{"formula": "ordered Ba₀.₅Sr₀.₅Al₃.₅Ga₀.₅", "sg": "Cm", "xc": "GGA-PBE", "formation energy per atom [eV atom⁻¹]": -0.27}
{"formula": "ordered Ge₀.₅Sn₀.₅S₀.₅Te₀.₅", "sg": "Amm2", "case": "2D form, 1 layer", "xc": "rev-vdW-DF2", "cleavage energy E_cl [J m⁻²]": 0.47}